Computed values

slab model of the tetragonal Hf₀.₅Zr₀.₅O₂ (100) surface (P42/nmc, free-standing, 8 cation layers), indexed on a 3.6 × 3.6 × 5.2 Å cell, Hf and Zr in alternate planes, with 1 × (O added as a peroxide) on each face per 37 Å² cell / LDA on r²SCAN+rVV10 geometries (remark: not checked against measurements; it may have no barrier to the lower form; only metastable) / surface energy (mean of both faces, relative to the crystal and free O2 at 0 K): 1.60 J m⁻² / formation energy relative to monoclinic P21/c bulk and gas-phase O₂ at 0 K: 547.2 meV per cation / abs. face-to-face vacuum-level offset: 0.03 eV
W(833) slab (space group Im-3m), unreconstructed, vicinal to (211) / RPBE on rescaled PBEsol geometries (remark: not checked against measurements) / surface energy: 3.48 J m⁻² [experimental value: W (Im-3m): mean surface energy = 2.8 J/m² (solid-vapor surface)]
a free-standing (100) film of 6 cation layers cut from rutile (P42/mnm) TiO2, 2×2 cell, with 5 HF taken up on each face per 54 Å² cell / one-shot HSE06 on r²SCAN+rVV10 orbitals and geometries (remark: not checked against measurements) / surface energy (mean of both faces, relative to the crystal and free HF at 0 K): -0.81 J m⁻² / mean HF uptake energy per molecule, relative to the adsorbate-free film (negative if downhill): -1.056 eV
Co (space group P6₃/mmc), (0 1 -1 10) surface, unreconstructed, vicinal to (0001) / r²SCAN+rVV10 on rescaled PBEsol geometries (remark: not checked against measurements) / surface energy: 2.77 J m⁻²
unsupported (100) nanosheet comprising 5 cationic layers of antipolar Pbca-HfO₂, indexed on a 10.0 × 5.2 × 5.0 Å cell, bare / LDA on r²SCAN+rVV10 geometries (remark: not checked against measurements; it may have no barrier to the lower form; only metastable) / surface energy (mean of both faces): 2.32 J m⁻² / ΔE vs. bulk monoclinic (P21/c): 789.0 meV per cation / abs. face-to-face vacuum-level offset: 0.20 eV
free-standing rock-salt (Fm-3m) AlN(110) slab with 10 cation layers, 2×2 cell, with 5 H2O taken up on each face per 46 Å² cell / r²SCAN+rVV10 (remark: this method missed its lab check) / surface energy (mean of both faces, relative to the crystal and free H2O at 0 K): -2.73 J m⁻² / mean H₂O uptake energy per molecule, relative to the adsorbate-free film (negative if downhill): -3.753 eV
isolated (01-11)-oriented La₂O₃ film with 6 cation layers, taken from the hexagonal P-3m1 structure, indexed on a 3.9 × 3.9 × 6.1 Å cell, 2×1 cell, with 1 × (3 O replaced by 2 N) on each face per 55 Å² cell / r²SCAN on r²SCAN+rVV10 geometries (remark: not checked against measurements) / surface energy (mean of both faces, relative to the crystal and free NH3 and H2O at 0 K): 2.86 J m⁻² / energy relative to the bulk hexagonal (P-3m1) phase and free NH3 and H2O at 0 K: 814.3 meV per cation / oxygen-to-nitrogen exchange reaction energy of the bare film with NH₃, evolving H₂O, per 3 O replaced by 2 N (negative when favoured): 7.205 eV / abs. face-to-face vacuum-level offset: 0.00 eV
Ir (space group Fm-3m), (5 5 -1) surface, unreconstructed, vicinal to (110) / PBEsol (remark: not checked against measurements) / surface energy: 3.24 J m⁻²
TiN(335) slab (space group Fm-3m), unreconstructed, vicinal to Ti-ended (111), second lowest-energy edge termination in PBEsol at midway chemical potentials, whose least coordinated atom is Ti with 3 neighbours, with 0.33 more N atoms per period than the crystal and its terraces would have / r²SCAN+rVV10 on rescaled PBEsol geometries (remark: not checked against measurements; run without spin, though a magnetic state lies lower) / surface energy (chemical potentials midway between the pure elements' limits): 3.94 J m⁻²
freestanding (100) film of cubic-phase CeO₂ (fluorite, space group Fm-3m) with a thickness of 6 cation layers, with 1 × (O replaced by NH) on each face per 29 Å² cell / LDA on r²SCAN+rVV10 geometries (remark: not checked against measurements) / surface energy (mean of both faces, relative to the crystal and free NH3 and H2O at 0 K): 2.53 J m⁻² / energy relative to the bulk cubic (fluorite, Fm-3m) phase and free NH3 and H2O at 0 K: 774.7 meV per cation / formation energy per NH replacing one O of the pristine slab, using NH₃ and producing H₂O (negative if favorable): 1.132 eV
a free-standing (010) film of 5 cation layers cut from monoclinic (P21/c) ZrO2, bare / HSE06 on r²SCAN+rVV10 geometries (remark: not checked against measurements) / surface energy (mean of both faces): 1.31 J m⁻² / ΔE vs. bulk monoclinic (P21/c): 439.4 meV per cation / abs. face-to-face vacuum-level offset: 0.00 eV
a free-standing (110) film of 10 cation layers cut from rock salt (Fm-3m) ZnO, 2×2 cell, with 3 HF taken up on each face per 51 Å² cell / one-shot HSE06 on r²SCAN+rVV10 orbitals and geometries (remark: not checked against measurements) / surface energy (mean of both faces, relative to the crystal and free HF at 0 K): -0.49 J m⁻² / formation energy from bulk wurtzite (P63mc) and free HF molecules at 0 K: 178.8 meV per cation / energy of the bulk phase the film was cut from, relative to bulk wurtzite (P63mc): 256.7 meV per cation / mean HF uptake energy per molecule, relative to the adsorbate-free film (negative if downhill): -2.264 eV
Ni (space group Fm-3m), (221) surface, unreconstructed, vicinal to (111) / LDA on rescaled PBEsol geometries (remark: not checked against measurements) / surface energy: 2.81 J m⁻² [experimental value: Ni (Fm-3m): mean surface energy = 1.9 J/m²]